rMGGAC gives Ba3S2Se (P-3m1) an electron band mass of 0.43 m0.
r2SCAN+D4 gives Mg4ZnCd3In4 (P-43m) a DOS near E_F (about ±0.4 eV) of 0.344 states/eV per atom and an energy of mixing ΔE_mix (reference states: MgZnIn and MgCdIn, both in space group F-43m) of -1.638 meV/atom.
LDA gives InGaS2 (P21/m) (+2.4% biaxial strain in the (010) plane) a V/N of 26.4 Å3/atom.
MACE-MPA-0 (machine-learned potential) predicts that tetragonal AgCaAsS4 (I-4, tetragonal) has a V/N of 26.2 Å3/atom.